Calculations on tetragonal YSi2(001)/hexagonal LaSeF(10-10) with r²SCAN+rVV10 yield a minimum atom–atom distance between film and substrate of 2.23 Å and an interface dipole Δ of 0.85 eV.